| Compound | System | Theory | Remark | Result |
|---|---|---|---|---|
| clean ruthenium (0001) surface | ordered monolayer of the phosphonic acid C18H39O3P (R-PO(OH)2 → RPO3H* + ½ H2, R = octadecyl) | BEEF-vdW on rev-vdW-DF2 geometries | not checked against measurements; a small difference, which magnifies errors | reaction energy per additional molecule as coverage goes from 3.17 to 3.97 nm⁻² (negative if favourable) -3.7 eV; reaction energy per additional molecule as coverage goes from 3.97 to 4.54 nm⁻² (negative if favourable) -1.2 eV |
| clean aluminum (111) surface | ordered monolayer of the alkyne C20H38 (R-C≡CH → RCC* + ½ H2, R = octadecyl) | rev-vdW-DF2 | not checked against measurements; a thicker slab binds a little more weakly; a small difference, which magnifies errors | reaction energy per additional molecule as coverage goes from 3.63 to 4.15 nm⁻² (negative if favourable) -2.1 eV; reaction energy per additional molecule as coverage goes from 4.15 to 4.84 nm⁻² (negative if favourable) -1.4 eV |
| clean rutile TiO2(110) | ordered monolayer of the thiol C10H5F17S (R-SH → RS* + H*, R = 1H,1H,2H,2H-perfluorodecyl, H* on a surface anion) | BEEF-vdW on rev-vdW-DF2 geometries | not checked against measurements; sensitive to the slab's thickness; a small difference, which magnifies errors; at one density or more, protons moved, so the layer isn't quite the equation's product | reaction energy per additional molecule as coverage goes from 2.61 to 3.49 nm⁻² (negative if favourable) -1.6 eV |
| OH-saturated 4H-SiC(0001), each outermost Si carrying one OH | ordered monolayer of the silanetriol C11H26O3Si (O-H* + R-Si(OH)3 → O-Si(OH)2R* + H2O, R = undecyl) | rev-vdW-DF2 | not checked against measurements; on the hexagonally stacked one of this polytype's two terraces; the silanes aren't cross-linked; a small difference, which magnifies errors | reaction energy per additional molecule as coverage goes from 3.49 to 4.07 nm⁻² (negative if favourable) -1.1 eV; reaction energy per additional molecule as coverage goes from 4.07 to 4.88 nm⁻² (negative if favourable) 2.2 eV |
| bare RuAl(110) | ordered monolayer of the thiol C12H10S (R-SH → RS* + ½ H2, R = biphenyl-4-yl) | rev-vdW-DF2 | not checked against measurements; r2SCAN+rVV10's magnetism here may be an artefact; a small difference, which magnifies errors; at one density or more, a ring has leant over, and binds through its carbons | reaction energy per additional molecule as coverage goes from 3.19 to 3.99 nm⁻² (negative if favourable) -2.2 eV |
| clean copper (100) surface | ordered monolayer of the thiol C6H5F9S (R-SH → RS* + ½ H2, R = 1H,1H,2H,2H-perfluorohexyl) | rev-vdW-DF2 | not checked against measurements; without the metal adatoms that real thiolates bind; a small difference, which magnifies errors | reaction energy per additional molecule as coverage goes from 2.25 to 2.63 nm⁻² (negative if favourable) -1.8 eV; reaction energy per additional molecule as coverage goes from 2.63 to 3.16 nm⁻² (negative if favourable) -1.6 eV |
| bare tetragonal SrTiO3(001), TiO2-ended | ordered monolayer of the phosphonic acid C4H11O3P (R-PO(OH)2 → RPO3H* + H*, R = butyl, H* on a surface anion) | BEEF-vdW on rev-vdW-DF2 geometries | not checked against measurements; a small difference, which magnifies errors; at one density or more, a proton has passed between the heads, so the equation gives their average form | reaction energy per additional molecule as coverage goes from 3.30 to 4.95 nm⁻² (negative if favourable) -0.5 eV |
| bare rutile GeO2(110) | ordered monolayer of the alcohol C4H10O (R-OH → RO* + H*, R = butyl, H* on a surface anion) | r2SCAN+rVV10 on rev-vdW-DF2 geometries | not checked against measurements; sensitive to the slab's thickness; a small difference, which magnifies errors; at one density or more, protons moved, so the layer isn't quite the equation's product | reaction energy per additional molecule as coverage goes from 2.80 to 3.74 nm⁻² (negative if favourable) -1.7 eV; reaction energy per additional molecule as coverage goes from 3.74 to 4.20 nm⁻² (negative if favourable) -0.7 eV |